With r2SCAN+rVV10, we obtain for the reaction SnH4(g) → SnH3* + H* (dissociative adsorption) at two top atoms that surface each other across a trough (bare Si and bare Si) on otherwise H-terminated Si(110) (1.25 nm² cell) a zero-point correction to the adsorption energy before reaction of 0.01 eV and a zero-point correction to the reaction energy (from the separated reactants to the product) of 0.08 eV. Calculations on the reaction SiH3(g) + H* → SiH4(g) (abstraction by a radical) at a surface Ge atom on H-passivated Ge(110) (1.36 nm² cell) with r2SCAN+rVV10 (remark: the surface has already gained unpaired spins) yield a zero-point correction to the adsorption energy before reaction of 0.07 eV. With r2SCAN+rVV10, we obtain for the reaction O-SiHMe2* + H → O-SiHMe(CH2)* + H2 (hydrogen abstraction by a radical; following O-H* + SiH2Me2 → O-SiHMe2* + H2; the grafted Si is bonded to one O of the surface) on α-cristobalite SiO2(101) with a single-silanol surface concentration of 4.9 × 10¹⁴ cm⁻² (1.63 nm² cell) (remark: no other adsorption site was searched) a zero-point correction to the adsorption energy before reaction of 0.02 eV. Calculations on the ligand transfer F* + Hacac → acac* + HF, which hands acac to the added Al atom (originally bonded to 5 F) on α-AlF3 (01-12) surface with one additional AlF3 unit on it (1.92 nm² cell) with r2SCAN+rVV10 yield a zero-point correction to the adsorption energy before reaction of 0.03 eV and a zero-point correction to the reaction energy (from the separated reactants to the separated products) of -0.11 eV. With r2SCAN+rVV10, we obtain for the ligand transfer F* + BCl3 → Cl* + BFCl2, which hands Cl to a top Ga atom (originally bonded to 3 F and 2 O; already with 1 Cl in place of as many F) on fluorinated β-Ga2O3(010), θ(F) = 11.6 nm⁻² (1.37 nm² cell) (remark: the surface is metastable, as it has a lower form) a zero-point correction to the adsorption energy before reaction of 0.04 eV. With r2SCAN+rVV10, we obtain for the etch step PF3(g) → F (on 1 Si) + PF2 (on 1 N), with the surface's N-Si and N-Si parted (PF3 breaking its P-F bond) on bare (10-10) surface of β-Si3N4 (1.32 nm² cell) a zero-point correction to the adsorption energy before reaction of 0.06 eV and a zero-point correction to the reaction energy (from the separated reactants to the product) of 0.05 eV. With r2SCAN+rVV10, we obtain for the ligand transfer O* + BBr3 → O-BBr2* + Br*, which hands Br to a top Hf atom (originally bonded to 6 O) on bare monoclinic HfO2(-111) (1.31 nm² cell) a zero-point correction to the adsorption energy before reaction of 0.04 eV and a zero-point correction to the reaction energy (from the separated reactants to the product) of 0.05 eV. With r2SCAN+rVV10, we obtain for the reaction Ga(CH3)3(g) → Ga(CH3)2* + CH3* (dissociative adsorption; Ga(CH3)2 goes to the P atom and CH3 to the Ga atom) at the two atoms of one dimer (bare Ga and bare P) on pristine mixed-dimer-terminated GaP(001)-2×4 (2.36 nm² cell) a zero-point correction to the adsorption energy before reaction of 0.03 eV and a zero-point correction to the reaction energy (from the separated reactants to the product) of 0.05 eV.